crystal & symmetry & case & functional & remark & result \\
\hline
Langmuir–Hinshelwood reaction between Al(N(CH$_{3}$)$_{2}$)2* and ScCl$_{3}$* yielding Al(N(CH$_{3}$)$_{2}$)2Cl* and ScCl$_{2}$* on the Al/Sc-terminated Al$_{3}$Sc(111) slab & - & - & rev-vdW-DF2 & - & Sc-Cl bond length in the transition state (breaking bond) 3.35 angstrom; d$_{TS}$(Al-Cl), forming bond 2.37 angstrom; transition-state imaginary-mode wavenumber with immobile slab atoms, sign dropped 43 cm-1; ZPVE correction to the forward barrier height 0.00 eV \\
Rh(111) with a 1,5-cyclooctadiene adlayer & - & 1.57 nm² cell, cod: 1,5-cyclooctadiene & optB88-vdW//rev-vdW-DF2 & not checked against measurements & E$_{ads}$ per adsorbate at 0.6 nm⁻² (average, negative = bound) -2.04 eV; E$_{ads}$ per adsorbate at 1.3 nm⁻² (average, negative = bound) -1.96 eV; E$_{ads}$ per adsorbate at 1.9 nm⁻² (average, negative = bound) -1.91 eV; E$_{ads}$ per adsorbate at 2.5 nm⁻² (average, negative = bound) -1.76 eV; E$_{ads}$ per adsorbate at 3.2 nm⁻² (average, negative = bound) -1.71 eV \\
amorphous indium gallium zinc oxide with an atomic ratio of In:Ga:Zn = 2:1:1 & - & O atom (bonded to 2 Ga and 2 Zn; 3.25 Å from the defect) at an O vacancy (charge 0; the missing O was bonded to 2 In and 2 Zn; nearest metals Zn at 1.6 Å, Zn at 1.9 Å, In at 2.1 Å, In at 2.5 Å and Ga at 3.4 Å) & LAK on r2SCAN geometries & such values missed their lab check; a learned potential made the glass & ¹⁷O C_Q 1.77 MHz \\
ligand-exchange intermediate for WOF$_{4}$(g) + BH$_{3}$(g) → WH(O)F$_{3}$(g) + BH$_{2}$F(g) & - & spin multiplicity 1, containing both the breaking and the forming bonds & ωB97M-V//ωB97X-D3(BJ) (ωB97X-V for some structures) & not checked against measurements & ΔH_298 with respect to the isolated reactants -43.1 kJ mol⁻¹ \\
reaction MoCp(CO)2(NO)(g) + 2/3 CH3CH2OH(g) → Mo(s) + 5/6 CpH(g) + 1/6 CH2CHCCH(g) + 2/3 CH3CHO(g) + 3/2 CO2(g) + 2/3 HCN(g) + 1/6 N2(g) & - & - & CCSD(T) with measured sublimation enthalpies & - & enthalpy of reaction at 298 K -0.80 eV \\
gas-phase reaction SiMe2(NMe2)2 → SiMe2(NMe2) + NMe2 & - & - & ωB97M(2)//PBE0-D3(BJ) & not checked against measurements & ΔH$_{diss}$(298 K) of the bond 407.1 kJ mol⁻¹ \\
bare a-InGaZnO$_{4}$ slab & - & etch step *Zn + *OH + HBr(g) → *Zn-Br + H2O(g) (HBr turning OH into H2O, with its Br going to Zn; once the site has reacted with 1 HBr), surface area of 1.16 nm² per cell & RPBE//r2SCAN+rVV10 & not checked against measurements; one patch of a glass that a learned potential made & overall reaction energy, separated reactants to separated products 0.36 eV \\
splitting of the Ta–N bond of TaO(OH)$_{2}$-NHTaO(OH)$_{2}$ (a molecular model of the oxidised surface of tantalum nitride) on reaction with H$_{3}$PO$_{4}$ in water & - & 1 M etchant, 3 more waters treated explicitly, bond from the metal to the incoming group forms first & ωB97M-V/C-PCM//B3LYP-D4 & this method missed its lab check; the metal has fewer neighbors than in many solids, so may react far more easily than its film; the metal may hold too few waters; ωB97M-V's barriers on metals are below measured ones; forms with a further bridge, which can be much lower, were left out & largest free energy barrier at 25 °C measured from the reactants or any preceding on- or off-pathway minimum 91.4 kJ mol⁻¹; log10 of the reaction rate per bond in 1/s from the Eyring equation at 25 °C with 1 M etchant -3.2 \\
disilicon dinitride oxide & No. 36 & $\mathrm{As_{N}}$ center & G₀W₀@r2SCAN + r2SCAN relaxation energies & the host's gap may be too narrow; the carriers probably lie mostly on the host's atoms; not converged with the cell's size; not checked against measurements & (0/2−) CTL above the VBM 6.33 eV \\
an O vacancy in amorphous Ga-Zn oxide (Ga:Zn = 5:1) & - & mean over 7 sites with 2 Ga + 1 Zn around the O site & HSE06 & a learned potential made the glass; probably too shallow; leaves out levels buried in the valence band & occupied Kohn–Sham defect level relative to the CBM, q = 0 -2.54 eV \\
free-standing 2H-MoTe$_{2}$ monolayer with an adsorbed H atom & - & - & HSE06 & the same atoms are lower as another defect; such sites, shapes and spins missed their lab check & Δz of H above the outermost atomic plane (q = 0) 0.03 angstrom; net Bader charge of H in the 0 charge state -0.22 e; separation between the H atom and its closest neighbour, Mo, for q = -1 1.68 angstrom; Δz of H above the outermost atomic plane (q = -1) 0.04 angstrom; net Bader charge of H in the -1 charge state -0.22 e \\
V_O + 2 F near the a-HfO$_{2}$/a-InGa$_{3}$Zn$_{2}$O$_{8}$ interface & - & at a depth of 2.0 Å in amorphous HfO$_{2}$ from interface 1 & r2SCAN & one site in one model; the glass itself may hold the carrier; includes a wider rearrangement of the stack; the same calculation in HSE06 missed its lab check & (+2/0) charge transition level above the VBM of amorphous InGa$_{3}$Zn$_{2}$O$_{8}$ 0.77 eV \\
Mg$_{2}$Ir$_{5}$SiB$_{2}$ & No. 127 & structure optimized with r2SCAN & r2SCAN + SOC & - & ρ₀λ product along a (constant mean free path approximation) 42.4 ×10⁻¹⁶ Ω m²; ρλ along the c axis at constant λ 17.5 ×10⁻¹⁶ Ω m²; ρλ product (constant mean free path, from the direction-averaged conductivity) 28.7 ×10⁻¹⁶ Ω m² \\
interstitial hydrogen in amorphous gallium zinc oxide (Ga:Zn = 2:1) & - & 168-atom model no. 5, E$_{F}$ = E$_{CBM}$, chemical potential from ½H$_{2}$ & HISS & a learned potential made the glass; the activation energy is too high, to judge by measurements & sum of the lowest formation energy and the long-range migration barrier, charge +1 1.45 eV \\
Ag substituted at the Ti position in non-crystalline TiSi & - & sample mean, one value per site & PBEsol on r2SCAN geometries & not checked against measurements; a learned potential made the glass; some hops differ from the host atom's; sites were chosen for an easy hop of the host's atom & vacancy binding energy, E$_{b}$, with a neighbouring Ti vacancy (positive if attractive) 0.09 eV \\
hydroxylated (101) face of α-cristobalite (SiO$_{2}$) bearing 4.9 Q³ silanols per nm² & - & etch step (*O)2SiF2 + CH3F(g) → (*O)SiF3 + *OCH3 (CH3F breaking the Si-O back bond; once the site has reacted with 1 HF), simulation cell of 1.63 nm² & RPBE//r2SCAN+rVV10 & not checked against measurements & energy change on adsorption of the intact reactant (negative if bound) -0.05 eV; reaction energy from separated reactants to product 0.40 eV \\
surface-hydroxylated m-HfO$_{2}$($\bar{1}$11) (2.3 OH_t and 2.3 OH_br per nm²) & - & surface Hf atom (bonded to 6 O, and to I of the adsorbate; 1.6 Å below the adsorbate-free surface's top heavy atom) beside intact adsorbed EtI, at a coverage of 0.76/nm² & PBEsol ΔSCF on r2SCAN+rVV10 geometries & its lab check passed, but had no case like this; less sure for a transition metal in a compound & E$_{B}$(Hf 4f7/2) − E$_{B}$(substrate Hf 4f7/2) 0.20 eV \\
SiO$_{2}$/strained-Si$_{0.75}$Ge$_{0.25}$(001) (in-plane lattice constant of Si) & - & mean line of the regular O atoms inside the amorphous SiO2 in a stack & PBEsol on HSE06 geometries & one small model of the interface; the alloy is an ordered stand-in & standard deviation of the initial-state O 1s core-level shift across atoms 0.15 eV \\
AlCl* dissociation to Al* and Cl* on Al-terminated RuAl(100) & - & - & harmonic transition-state theory on optB88-vdW//rev-vdW-DF2 & the same calculation in rev-vdW-DF2 missed its lab check on barriers & lg(k$_{fwd}$/s⁻¹) at 200 °C 10.7; lg(k$_{fwd}$/s⁻¹) at 300 °C 11.0; lg(k$_{fwd}$/s⁻¹) at 400 °C 11.2; base-10 logarithm of the per-site reverse rate constant in s⁻¹ at 300 °C and unit coverages 10.0; log10 γ at 300 °C, γ = reaction probability per gas-surface collision 0.0 \\
Li$_{2}$PdIn & No. 216 & - & RPBE & - & lattice parameter along the a axis 6.4901 angstrom \\
perovskite CaZrO3 & - & (001) film at -3% biaxial strain, space group P21/m & LDA & not checked against measurements & E(strained) − E(stress-free) 117.9 meV per formula unit; ½(σ$_{11}$ + σ$_{22}$) in the film plane (positive when tensile) -10.5 GPa \\
bare ruthenium(0001) & - & reaction Hf(OiPr)4 → Hf(OiPr)3* + OiPr* (Hf(OiPr)4 = tetraisopropoxohafnium), A = 1.57 nm² per cell & optB88-vdW//r2SCAN+rVV10 & r2SCAN+rVV10 missed its lab check on barriers; the saddle may be that of another motion & activation energy from the adsorbed state 0.56 eV; apparent barrier (transition state vs. separated reactants) -2.33 eV \\
gas-phase reaction MoO2Br2 + Si(OOH)(OSiH3)3 → MoO(OOSi(OSiH3)3)(OH)Br2 & - & second reactant: a molecular model of a hydroperoxide; surface modeled: silica & r2SCAN-D4//ωB97X-D3(BJ) & not checked against measurements; the new group bends back onto the metal, which a surface may not allow & ΔH of reaction at 298 K -32.5 kJ mol⁻¹ \\
diamond cubic Si & Fd-3m & Cl on Si's site, charge +1 & r2SCAN & rough, as its electronic state depends on the k-points; rough, as an atom is too loosely held to be harmonic; its structure depends on the supercell's size & k$_{stretch}$(Cl–Si) for the nearest Si 2.9 eV/Å²; bond-stretching force constant between chlorine and each of its 2nd to 4th closest silicon atoms -0.3 eV/Å² \\